Simulation summary

TiS₂(100) slab [Pca2₁, orthorhombic], 12.2-Å-thick slab | r2SCAN meta-GGA | IP 4.85 eV
ordered SnS₀.₅Se₀.₅(100) slab [Pmn2₁, orthorhombic], 8.2-Å-thick slab | GGA-PBE | IP 5.07 eV
beta-Si₃N₄(0001) slab, 7.3-Å-thick slab | GGA-PBE | IP 5.78 eV
iridarsenite (IrAs₂) [P2₁/c, monoclinic], (001) facet, 5.7-Å-thick slab | GGA-PBE | IP 4.78 eV
zincblende SnC(110) slab, 5.3 Å slab, dangling bonds saturated with H | WC | IP 4.63 eV
SbBr₃ [R3̄, rhombohedral], sheet, 3-layer stack | PBE0@PBE | IP 7.57 eV
SnPtS₄ [C2/m, monoclinic], sheet, 1L nanosheet | MS2 | IP 6.35 eV
InGaZnO₄(112̄0) slab [R3m, rhombohedral], 6.6-Å-thick slab | GGA-PBEsol | IP 6.38 eV
PbCdTe₂(112̄0) slab [R3̄m, rhombohedral], 8.7-Å-thick slab | GGA-PBEsol | IP 4.66 eV
HfSiO4 [P-421m], (100) surface, 4.5 Å film | revTPSS | IP 8.15 eV
TiSiC₂(112̄0) slab [R3m, rhombohedral], 8.0-Å-thick slab | GGA-PBE | IP 4.23 eV
wurtzite GaAs(112̄0) slab, 12.0-Å-thick slab | GGA-PBEsol | IP 5.05 eV [measured: GaAs (F-43m): ionisation energy = 5.4 eV (clean surface prepared in UHV, approximate)]
ordered W₀.₅Mo₀.₅Se₁.₅Te₀.₅ [Pmn2₁, orthorhombic], sheet, 1L nanosheet | PBE+D3(BJ) (remark: doubtful) | IP 5.25 eV
ordered MoS₁.₅Se₀.₅ [Cm, monoclinic], sheet, 2-layer stack | PBE+D3(BJ) (remark: doubtful) | IP 5.67 eV
ordered Hf₀.₅Ti₀.₅O₂, (100) film, film thickness ~8 Å | HSE06 hybrid DFT | IP 7.90 eV
BN, sheet | r2SCAN meta-GGA | IP 6.03 eV
InS [R3m], sheet, 4 layers | r²SCAN+D3(BJ) (remark: doubtful) | IP 6.16 eV
ordered Ga₀.₅Al₀.₅N(112̄0) slab [P3m1, trigonal], 7.9-Å-thick slab | HSE06@PBE | IP 6.58 eV
alpha-ZnP2 [P43212], (001) surface, 4.6 Å film | GGA-PBE | IP 4.99 eV
LaCuO2, (11-20) film, about 8 Å thick, with Al for the outermost La | GGA-PBE | IP 5.34 eV
ordered SiAs₀.₅P₀.₅ [Cm, monoclinic], sheet, 2-layer stack | PBE+D3(BJ) (remark: doubtful) | IP 5.21 eV
ordered Cd₀.₅Hg₀.₅S₀.₅Te₀.₅(112̄0) slab [P3m1, trigonal], 8.9-Å-thick slab | r²SCAN+D4 | IP 5.78 eV
c-BP(110) slab, 6.4-Å-thick slab | HSE06@PBE | IP 6.21 eV
KO₃Br(112̄0) slab [R3m, rhombohedral], 8.9-Å-thick slab | HSE06 hybrid DFT | IP 7.58 eV
SnGeSTe [R3m], (11-20) surface, 6.2 Å film | DFT-LDA | IP 4.73 eV
Ga₅N₂P₂As(112̄0) slab [R3m, rhombohedral], 3.6-Å-thick slab | r2SCAN meta-GGA | IP 5.87 eV
TaNbO₅(010) slab [P2₁/m, monoclinic], 7.7-Å-thick slab | GGA-PBE | IP 6.45 eV
Zr2N2ClBr [R3m], sheet, 2 layers | HSE06 hybrid DFT (remark: doubtful) | IP 6.70 eV
ordered WSe₁.₇₅S₀.₂₅ [R3m, rhombohedral], sheet, 2-layer stack | r2SCAN meta-GGA (remark: doubtful) | IP 5.07 eV
IrSbTe(100) slab [Pca2₁, orthorhombic], 12.8-Å-thick slab | DFT-LDA | IP 5.03 eV
ordered SnS₁.₅Se₀.₅ [Pmc2₁, orthorhombic], sheet, 2-layer stack | optB88-vdW (remark: doubtful) | IP 6.66 eV
HfVO₄(100) slab [Cmmm, orthorhombic], 6.5-Å-thick slab | GGA-PBE | IP 6.39 eV